Calculated properties

We ran DFT (LDA) on the C_i[0] defect in ZrTa2C3 (Pmmm, No. 47) (24-atom cell, from the pure elements) (remark: doubtful: it includes the strain energy of another functional's geometry) and found that its ΔE_f is 4.13 eV. We ran MACE-MPA-0 (machine-learned potential) on the V_Ba[0] defect in Ba2SrHf3O9 (P2/m, No. 10) (30-atom cell, from the pure elements) and found that its ΔE_f is 7.64 eV.